r²SCAN gives the (101) surface of Tl2Cu2ZrTe4 (space group C2/m) a specific surface energy of 0.2 J/m². r2SCAN+rVV10 predicts that the rhombohedral InZnAsTe (11-20) surface (space group R3m) has a specific surface energy of 0.6 J/m². r2SCAN+rVV10 predicts that the tetragonal WTa4 (121) surface (space group I4/m) has a specific surface energy of 3.1 J/m². r²SCAN gives the triclinic Ti3MgLa2Ca2O12 (11-2) surface (space group P1) a specific surface energy of 1.3 J/m². r2SCAN+rVV10 predicts that the tetragonal CuBS2 (110) surface (space group I-42d) has a specific surface energy of 0.6 J/m². r²SCAN gives the rhombohedral Au6Mg8Li (11-26) surface (space group R-3) a specific surface energy of 0.9 J/m². r2SCAN+rVV10 gives the (10-17) surface of Ca2Pd3 (space group R-3m) a specific surface energy of 0.8 J/m². r²SCAN predicts that the tetragonal Al2Ir2La (103) surface (space group P4/nmm) has a specific surface energy of 1.6 J/m². r2SCAN+rVV10 predicts that a (021) slab of monoclinic As4S4 (tetraarsenic tetrasulfide) (space group C2/c) has a specific surface energy of 0.2 J/m². r2SCAN+rVV10 gives the rhombohedral Ga3Se (10-14) surface (space group R-3m) a specific surface energy of 0.5 J/m². r²SCAN predicts that the orthorhombic MnLuGe2 (010) surface (space group Cmmm) has a specific surface energy of 1.5 J/m². r2SCAN+rVV10 gives the tetragonal Y2RaO2 (103) surface (space group I4/mmm) a specific surface energy of 0.7 J/m². r²SCAN predicts that the cubic CuPt7 (331) surface (space group Fm-3m) has a specific surface energy of 2.0 J/m². r2SCAN+rVV10 gives the full-Heusler BiAuSr2 (321) surface a specific surface energy of 0.7 J/m². r²SCAN gives the orthorhombic Cu5Ni7 (021) surface (space group Pmm2) a specific surface energy of 2.0 J/m². r²SCAN gives the orthorhombic Cu4Sc3Si4 (011) surface (space group Immm) a specific surface energy of 1.8 J/m².